{"compound": "amorphous indium gallium zinc oxide with an atomic ratio of In:Ga:Zn = 1:3:2", "system": "O atom (bonded to 1 In and 2 Ga; 3.02 Å from the defect) at an O vacancy holding one H (charge +1; as H on metal; the missing O was bonded to 2 In, 1 Ga and 1 Zn; nearest metals Ga at 1.7 Å, In at 2.1 Å, In at 2.6 Å, Zn at 2.6 Å and Ga at 3.7 Å)", "method": "LAK on r2SCAN geometries", "remark": "such values missed their lab check; a learned potential made the glass", "¹⁷O QCC (C_Q) [MHz]": 3.69}
{"compound": "aniline adsorbed on bare bixbyite In2O3(111)", "system": "coverage 0.56 × 10¹⁴ cm⁻², molecular state", "method": "HSE06-D3//r2SCAN+rVV10", "ΔE_ads (negative means binding) [eV]": -1.81}
{"compound": "In-Zn-O in the amorphous phase (In:Zn at. ratio 1:3)", "system": "H atom (neighbours Zn at 1.67 Å (which has 3 O), Zn at 1.68 Å (3 O); nearest O at 2.88 and 3.03 Å) at an O vacancy holding one H (charge +1; as H on metal; the missing O was bonded to 1 In and 3 Zn; nearest metals Zn at 1.9 Å, Zn at 1.9 Å, Zn at 2.5 Å, In at 2.7 Å and In at 3.3 Å)", "method": "HSE06 on r2SCAN geometries", "remark": "such values missed their lab check, which had only other elements; a learned potential made the glass; the structure isn't a minimum in HSE06", "²H quadrupolar coupling constant (C_Q) [MHz]": 0.054, "quadrupolar asymmetry": 0.63}
{"compound": "Ge", "system": "C interstitial (C_i), ground-state configuration along the migration path", "method": "r2SCAN", "remark": "this method missed its lab check", "lowest principal elastic dipole moment at charge 0 (positive sign: defect expands the lattice) [eV]": -3.6, "intermediate principal elastic dipole component, charge 0 (sign convention: positive = expansive) [eV]": 6.8, "P_1 in the 0 charge state (elastic dipole principal values ordered P_1 ≥ P_2 ≥ P_3, positive for dilatation of the crystal) [eV]": 14.6}